DFT results

When PbBi8Si7O28 (Cm, monoclinic) is calculated with r2SCAN, the formation enthalpy is -2.07 eV atom⁻¹.
When CaAu3In2 (Pnma, orthorhombic) (without spin polarization) is calculated with r2SCAN, the formation enthalpy is -0.47 eV atom⁻¹.
When Hf7VO16 (P1, triclinic) is calculated with r2SCAN0, the formation enthalpy is -3.72 eV atom⁻¹.
When La7InAl7TiO24 (P1, triclinic) is calculated with r2SCANh, the formation enthalpy is -3.44 eV atom⁻¹.
When Mn3Pt7 (C2/m, monoclinic) is calculated with r2SCAN, the formation enthalpy is -0.55 eV atom⁻¹.
When Zr4Pd2N (Fd-3m) (no spin) is calculated with r2SCAN, the formation enthalpy is -1.01 eV atom⁻¹.
When Cu16Hg7ReSi8Te24S8 (Cm, monoclinic) is calculated with r2SCAN+rVV10, the formation enthalpy is -0.15 eV atom⁻¹.
We ran r2SCAN+rVV10 on Ba5O4 (I4/m) and found that its formation enthalpy is -2.45 eV atom⁻¹.
When Y3PdSi2 (Pnma, orthorhombic) is calculated with r2SCAN, the formation enthalpy is -0.90 eV atom⁻¹.
We ran r2SCAN on Ni3RhAl4 (P4/mmm, tetragonal) and found that its formation enthalpy is -0.79 eV atom⁻¹.
When magnesium tetraboride (Pnma, orthorhombic) is calculated with r2SCAN, the formation enthalpy is -0.18 eV atom⁻¹. Experimentally, it has a formation enthalpy of -0.2179 eV/atom (298 K).
When La2C (R-3m) is calculated with PBEsol, the formation enthalpy is -0.12 eV atom⁻¹.
We ran r2SCAN on Mo3Si4 (I4/mmm, tetragonal) and found that its formation enthalpy is -0.41 eV atom⁻¹.
We ran r2SCAN on τ-MnAl (P4/mmm) and found that its formation enthalpy is -0.33 eV atom⁻¹. Experimentally, MnAl (phase not stated) has a formation enthalpy of -43.4 kJ/mol.
We ran r2SCAN on RbNi3As2 (C2/m) and found that its formation enthalpy is -0.35 eV atom⁻¹.
When Tb10In3Sb3 (P-62m) (no spin) is calculated with r2SCAN+rVV10, the formation enthalpy is -0.85 eV atom⁻¹.